Simulation summary

According to transition-state theory on optB88-vdW//r²SCAN+rVV10 (no better than guessing on published processes), the initial uptake of Mo(CO)6 after the inhibitor bis(dimethylamino)dimethylsilane (100 Pa; a layer with a one-molecule gap in each cell wherever it stays) on bare W(110) versus amorphous Si3N4 with 4.3 NH2 and 4.3 NH per nm² (precursor at 10 Pa) (remark: r2SCAN+rVV10 missed its lab check on sticking probabilities; first steps on ideal surfaces, not a film's selectivity; one patch of a glass that a learned potential made; the slab has a lower form; this approach missed its lab check on selectivity; uptake on W(110) may be too high) has a lg of the substrate-to-substrate uptake rate ratio, W(110) divided by Si3N4, T = 150 °C of 10.4, a lg of the substrate-to-substrate uptake rate ratio, W(110) divided by Si3N4, T = 250 °C of 9.2 and a lg of the substrate-to-substrate uptake rate ratio, W(110) divided by Si3N4, T = 350 °C of 8.4.